First-principles data

Compound & Symmetry & Functional & Result \\
\hline
ordered Zr$_{0.5}$Ti$_{0.5}$Si$_{2}$ & #2 & r2SCAN & density of states N(E) averaged over approximately E$_{F}$ ± 0.4 eV 0.268 states/eV per atom \\
RhCoNi$_{2}$Al$_{4}$ & #38 & HSE06 & calculated energy gap 0.00 eV \\